First-principles data

We ran r²SCAN on CdGa4P4S (R3m) (at 300 K) and found that its median speed of the phonons responsible for heat conduction along the hardest heat-flow direction is 2.6 km/s and its median lifetime of phonons carrying heat along the worst-conducting direction is 110 ps.

When iron gold oxide (FeAu3O6) (C2/m) (at 300 K) is calculated with r2SCAN+U, the median heat-carrier speed in the most thermally conductive direction is 2.5 km/s and the median relaxation time τ of the heat carriers in the direction of maximum thermal conductivity is 20 ps.

When CeBiOS2 (P4/nmm) (at 300 K) is calculated with r2SCAN+rVV10, the median heat-carrier speed in the most thermally conductive direction is 2.1 km/s and the median relaxation time τ of the heat carriers in the direction of maximum thermal conductivity is 1.5 ps.

When β-BaP2O6 (at 300 K) is calculated with r²SCAN, the median speed of the phonons responsible for heat conduction along the hardest heat-flow direction is 1.8 km/s and the median lifetime of phonons carrying heat along the worst-conducting direction is 4.3 ps.

We ran r2SCAN+rVV10 on IrSF (R3m) (at 600 K) and found that its median speed of the phonons responsible for heat conduction along the hardest heat-flow direction is 0.97 km/s and its median lifetime of phonons carrying heat along the worst-conducting direction is 26 ps.

When titanium selenide (TiSe5) (Cmcm) (at 600 K) is calculated with r2SCAN+rVV10, the median speed of the phonons responsible for heat conduction along the hardest heat-flow direction is 1.8 km/s and the median lifetime of phonons carrying heat along the worst-conducting direction is 15 ps.

When CuGeO3 (C2/m) (at 600 K) is calculated with r2SCAN+rVV10, the median speed of the phonons responsible for heat conduction along the hardest heat-flow direction is 1.7 km/s and the median lifetime of phonons carrying heat along the worst-conducting direction is 8.1 ps.

We ran r²SCAN on V2AlC MAX phase (P63/mmc) (at 600 K) and found that its median heat-carrier speed in the most thermally conductive direction is 2.6 km/s and its median relaxation time τ of the heat carriers in the direction of maximum thermal conductivity is 9.5 ps.

We ran r²SCAN on TbAsSe (Pnma) (at 300 K) and found that its median heat-carrier speed in the most thermally conductive direction is 1.6 km/s and its median relaxation time τ of the heat carriers in the direction of maximum thermal conductivity is 9.9 ps.

When Pt2CrSe6 (C2/m) (at 600 K) is calculated with r2SCAN+rVV10, the median speed of the phonons responsible for heat conduction along the hardest heat-flow direction is 0.90 km/s and the median lifetime of phonons carrying heat along the worst-conducting direction is 17 ps.

When strontium copper oxide (SrCu2O3) (Cmmm) (at 600 K) is calculated with r²SCAN, the median heat-carrier speed in the most thermally conductive direction is 2.8 km/s and the median relaxation time τ of the heat carriers in the direction of maximum thermal conductivity is 2.0 ps.

When In3PS3 (Pmn21) (at 300 K) is calculated with r2SCAN+rVV10, the median heat-carrier speed in the most thermally conductive direction is 1.5 km/s and the median relaxation time τ of the heat carriers in the direction of maximum thermal conductivity is 16 ps.